an SnS-type monolayer of Sn2SSe (Sn and S above, Sn and Se below), in a form with the polar displacement along the diagonal, on its own relaxed lattice by LDA (remark: not checked against measurements) => total-energy difference E − E(polar) 2.56 meV per 4-atom cell
GaP (space group F-43m) doped with Te to 1.5×10²¹ cm⁻³ (6.25% substitution of P), periodic array of neutral dopants, at the undoped r2SCAN lattice, no spin-orbit coupling by LAK on r²SCAN geometries (remark: not checked against measurements) => shift with doping of the lowest-lying state of the split conduction band minimum (CBM) -0.145 eV, unfolding weight of the lowest-energy CBM sublevel 84 %, shift of the second-lowest split CBM level upon doping 0.212 eV, spectral weight of the first excited sublevel of the split conduction band minimum (CBM) 12 %
ZrCp(NMe2)3 adsorbed on bare Si0.5Ge0.5(100), with buckled dimers (p(2×2)), coverage 0.82 per nm², intact by r²SCAN+rVV10 (remark: partly dissociated, with a bond stretched by over 18%; one random arrangement of the alloy) => surface preparation energy (distortion to the adsorption geometry) 0.96 eV, distortion energy of the adsorbate, E_dist,ads 3.00 eV, E_int between the deformed adsorbate and surface -7.24 eV, nonlocal dispersion contribution to the adsorption energy -0.93 eV
Al-substituted Hf site at the (-111) twin boundary of monoclinic-phase HfO2, charge -1, one solute atom per 1.32 nm² by HSE06 (remark: not checked against measurements; no finite-size charge correction; the two grains differ in potential) => segregation energy at the most stable site, relative to a substitutional site in bulk HfO2 (negative = favorable segregation) -0.65 eV
amorphous In-Ga-Zn oxide (In:Ga:Zn = 2:1:3), Zn atom (bonded to 4 O; 3.86 Å from the defect) at an O vacancy (charge 0; the missing O was bonded to 2 In, 1 Ga and 1 Zn; nearest metals In at 2.3 Å, In at 2.4 Å, Zn at 2.5 Å, Ga at 3.0 Å and Zn at 3.2 Å) by HSE06 on r²SCAN geometries (remark: such values missed their lab check; a learned potential made the glass) => ⁶⁷Zn NQCC (C_Q) -25.8 MHz
amorphous In-Ga-O with In:Ga = 2:1, In atom (bonded to 6 O at 2.09 to 2.40 Å), defect-free, quenched sample 3 by r2SCAN (remark: such values missed their lab check, which had only other elements; a learned potential made the glass) => quadrupole coupling constant C_Q of ¹¹⁵In -180 MHz, EFG tensor asymmetry 0.30
reaction MoH2(EtCp)2* → MoH2(cyclo[C(CHCH3)CHCHCHCH])(EtCp)* + H* on Mo(110) precovered with 9.1 O per nm², 1.75 nm² cell by RPBE//rev-vdW-DF2 (remark: an adsorbate's ring lies on the surface, and has nearly left its metal) => forward activation barrier from the adsorbed reactant 0.65 eV
Hf0.5Zr0.5O2 (orthorhombic, Pca21, polar) with 1.56% of the anions replaced by S, stress-free, one quasi-random Hf16Zr16O63S cell, uniform polarization reversal with the polar and spacer layers swapping roles by PBEsol (remark: not checked against measurements) => ΔE between final and initial polarization states, E_final − E_initial, with dopants kept on their original sites 22.2 meV per formula unit, P_s = ΔP/2 along the c axis 53.8 μC cm⁻²
neutral In–As bond hydrolysis in In(OH)2(H2O)–AsH2 (InAs cluster model) in water, 4 further explicit waters, in pure water, hydrolysis by r²SCAN-D4/SMD//B3LYP-D4 (remark: this method missed its lab check; the change with temperature is unreliable; the metal has fewer neighbors than in many solids, so may react far more easily than its film; the metal may hold too few waters; ωB97M-V's barriers on metals are below measured ones) => log10(k_Eyring/s⁻¹) per bond at 80 °C in pure water -0.6, log10(k_Eyring/s⁻¹) per bond at 160 °C in pure water 1.0
amorphous Ga-Zn-O with Ga:Zn = 2:1, O atom (bonded to 2 Ga and 1 Zn at 1.88 to 1.94 Å), defect-free, quenched sample 6 by HSE06 on r²SCAN geometries (remark: such values missed their lab check; a learned potential made the glass) => electric quadrupole coupling constant C_Q of the O-17 nucleus 6.37 MHz
solute N atom at the (111) pure twist boundary (Σ7 CSL) in fcc Cu, most stable interstitial site, one solute atom per 1.16 nm² by r2SCAN (remark: this method missed its lab check) => segregation energy relative to an interstitial site in bulk Cu (negative = favorable segregation) -0.66 eV
amorphous Ga-Zn-O with Ga:Zn = 1:5, Zn atom (bonded to 4 O; 3.63 Å from the defect) at an O vacancy holding two H (charge 0; as two H on metals; the missing O was bonded to 1 Ga and 3 Zn; nearest metals Ga at 1.6 Å, Zn at 2.1 Å, Zn at 2.2 Å, Zn at 3.0 Å and Zn at 3.5 Å) by LAK on r²SCAN geometries (remark: such values missed their lab check; a learned potential made the glass; includes a lasting rearrangement of the glass) => ⁶⁷Zn NQCC (C_Q) 25.7 MHz